Calculated properties

compound, symmetry, functional, remark, formation energy [eV/atom]
Ca4CuNi, Pmn2_1, DFT-PBEsol, -, -0.10
Bi2CuO4, P4/ncc, r2SCAN+D4, not the ground state; doubtful: it includes the strain energy of another functional's geometry, -1.20
V2WSiGe5, P1, DFT-r2SCAN, -, -0.07
Ti2MnRh2AuAlGa, I2_12_12_1, DFT-PBEsol, -, -0.66
Ag2Cu2Al, P3m1, rev-vdW-DF2, doubtful: it includes the strain energy of another functional's geometry, 0.04
Pt2CoRu5Al8, I4/mmm, PET-OMat-S (machine-learned potential), -, -0.76
Ni3AuSb8, R-3, r2SCAN+rVV10, -, -0.15
Mn4Al3, I4/mmm, DFT-r2SCAN, -, 0.01